DFT results

ωB97M-V//ωB97X-D3(BJ) predicts that the gas-phase dissociation MoCp2(NH2)2 → MoCp(NH2)2 + Cp (remark: not checked against measurements; a ground state's spin is unsure) has a ΔE_diss(0 K) of 2.32 eV.
B2GP-PLYP-D3(BJ)//ωB97X-D3(BJ) gives the gas-phase dissociation InH(OEt) → InH + OEt (remark: not checked against measurements; a structure keeps a stray imaginary mode) a ΔE_diss(0 K) of 1.85 eV.
r2SCAN-D4//ωB97X-D3(BJ) gives the gas-phase dissociation Ni(MeCp)F → Ni(MeCp) + F (remark: not checked against measurements) a ΔE_diss(0 K) of 5.60 eV.
B2GP-PLYP-D3(BJ)//ωB97X-D3(BJ) gives the gas-phase dissociation TeHI → TeH + I (remark: not checked against measurements) a ΔE_diss(0 K) of 1.56 eV.
B2GP-PLYP-D3(BJ)//ωB97X-D3(BJ) gives the gas-phase dissociation AuBr → Au + Br (remark: not checked against measurements; includes a large, rough spin-orbit shift) a ΔE_diss(0 K) of 2.55 eV.
ωB97M-V//ωB97X-D3(BJ) gives the dissociation of OsO3F2 into OsO3F and F in the gas phase (remark: not checked against measurements) a ΔE_diss(0 K) of 2.85 eV.
ωB97M-V//ωB97X-D3(BJ) predicts that the gas-phase dissociation SnMe → Sn + CH3 (remark: not checked against measurements; an atom's spin-orbit lowering may be too small) has a ΔE_diss(0 K) of 2.26 eV.
r2SCAN-D4//ωB97X-D3(BJ) predicts that the dissociation of SiHF2Br into SiHFBr and F in the gas phase (remark: not checked against measurements) has a ΔE_diss(0 K) of 6.59 eV.
PBE0-D3(BJ)//ωB97X-D3(BJ) gives the gas-phase dissociation Ti(MeCp)Br3 → TiBr3 + MeCp (remark: not checked against measurements) a ΔE_diss(0 K) of 3.16 eV.
CCSD(T)//ωB97X-D3(BJ) predicts that the gas-phase dissociation iPr-fmd → (CH3)2CHNCHN + iPr (parent molecule: the neutral radical of the N,N'-diisopropylformamidinato ligand) (remark: not checked against measurements) has a ΔE_diss(0 K) of 3.31 eV.
ωB97M-V//ωB97X-D3(BJ) gives the gas-phase dissociation ZrCpMe → ZrMe + Cp (remark: not checked against measurements; a ground state's spin is unsure) a ΔE_diss(0 K) of 4.49 eV.
CCSD(T)//ωB97X-D3(BJ) predicts that the dissociation of AsH2(NH2) into AsH(NH2) and H in the gas phase (remark: not checked against measurements) has a ΔE_diss(0 K) of 2.90 eV.
r2SCAN-D4//ωB97X-D3(BJ) predicts that the gas-phase dissociation AsH2(SMe) → AsH2 + SMe (remark: not checked against measurements) has a ΔE_diss(0 K) of 2.37 eV.
ωB97M-V//ωB97X-D3(BJ) gives the CoBr(CO)2 + CO dissociation channel of the isolated CoBr(CO)3 molecule (remark: not checked against measurements; a ground state's spin is unsure) a ΔE_diss(0 K) of 0.83 eV.
B2GP-PLYP-D3(BJ)//ωB97X-D3(BJ) gives the gas-phase dissociation HfCl(OMe) → HfCl + OCH3 (remark: not checked against measurements; the spin-orbit correction may lower a closed shell slightly too much; spin-contaminated) a ΔE_diss(0 K) of 5.51 eV.
PBE0-D3(BJ)//ωB97X-D3(BJ) gives the gas-phase dissociation ReO(NMe2) → Re(NMe2) + O (remark: not checked against measurements) a ΔE_diss(0 K) of 6.88 eV.
B2GP-PLYP-D3(BJ)//ωB97X-D3(BJ) predicts that the dissociation of ZrF2Cl into ZrF2 and Cl in the gas phase (remark: not checked against measurements; a ground state's spin is unsure) has a ΔE_diss(0 K) of 5.40 eV.
ωB97M-V//ωB97X-D3(BJ) gives the gas-phase dissociation SnHEt → SnH + C2H5 (remark: not checked against measurements) a ΔE_diss(0 K) of 2.10 eV.
CCSD(T)//ωB97X-D3(BJ) predicts that the gas-phase dissociation SnMe2(SiH3) → SnMe(SiH3) + CH3 (remark: not checked against measurements) has a ΔE_diss(0 K) of 1.79 eV.
ωB97M-V//ωB97X-D3(BJ) gives the NiCl2 + C2H4 dissociation channel of the isolated NiCl2(C2H4) molecule (remark: not checked against measurements) a ΔE_diss(0 K) of 0.59 eV.
PBE0-D3(BJ)//ωB97X-D3(BJ) gives the gas-phase dissociation BeO → Be + O (remark: not checked against measurements) a ΔE_diss(0 K) of 4.40 eV.
r2SCAN-D4//ωB97X-D3(BJ) predicts that the gas-phase dissociation Ga(OMe)2 → Ga(OMe) + OCH3 (remark: not checked against measurements) has a ΔE_diss(0 K) of 1.55 eV.
ωB97M-V//ωB97X-D3(BJ) gives the gas-phase dissociation AlMe(NHtBu) → Al(NHtBu) + CH3 (remark: not checked against measurements) a ΔE_diss(0 K) of 1.55 eV.
CCSD(T)//ωB97X-D3(BJ) gives the dissociation of FeOBr2 into FeOBr and Br in the gas phase (remark: not checked against measurements; some of this molecule's thresholds have a large triples correction) a ΔE_diss(0 K) of 1.73 eV.
ωB97M-V//ωB97X-D3(BJ) predicts that the dissociation of AlOCl2 into AlOCl and Cl in the gas phase (remark: not checked against measurements) has a ΔE_diss(0 K) of 3.32 eV.
r2SCAN-D4//ωB97X-D3(BJ) gives the gas-phase dissociation AlMe2(NSi2H6) → AlMe2 + NSi2H6 (remark: not checked against measurements) a ΔE_diss(0 K) of 4.67 eV.
PBE0-D3(BJ)//ωB97X-D3(BJ) gives the gas-phase dissociation CH2FCH=CH2 → CHFCHCH2 + H (parent molecule: 3-fluoropropene) (remark: not checked against measurements) a ΔE_diss(0 K) of 3.33 eV.
PBE0-D3(BJ)//ωB97X-D3(BJ) gives the gas-phase dissociation ZnMe(NiPr2) → ZnMe + NiPr2 (remark: not checked against measurements) a ΔE_diss(0 K) of 2.95 eV.
CCSD(T)//ωB97X-D3(BJ) gives the dissociation of VF3 into VF2 and F in the gas phase (remark: not checked against measurements) a ΔE_diss(0 K) of 5.23 eV.
r2SCAN-D4//ωB97X-D3(BJ) gives the gas-phase dissociation HfCl3(NiPr2) → HfCl3 + NiPr2 (remark: not checked against measurements) a ΔE_diss(0 K) of 4.10 eV.
PBE0-D3(BJ)//ωB97X-D3(BJ) gives the dissociation of RuOBr4 into RuBr4 and O in the gas phase (remark: not checked against measurements) a ΔE_diss(0 K) of 3.15 eV.
r2SCAN-D4//ωB97X-D3(BJ) gives the dissociation of SiHFClI into SiHFCl and I in the gas phase (remark: not checked against measurements) a ΔE_diss(0 K) of 3.16 eV.